Simulation summary

formula & space group & functional & result \\
\hline
Nb$_3$Pd & Pm-3n, cubic & WC & density of states within about 0.2 eV of the Fermi level 1.267 states/eV per atom \\
BaRhAl$_4$Si$_2$ & P4/mmm, tetragonal & PET-OMat-S (machine-learned potential) & volume 19.5 Å³ per atom \\
cadmium cyanamide & R-3m, rhombohedral & RPA@r²SCAN & formation energy 1.99 eV per atom \\
TaCo & Cmcm, orthorhombic & BEEF-vdW & density of states within about 0.2 eV of the Fermi level 0.572 states/eV per atom; mean Fermi velocity 2.570 10⁵ m/s \\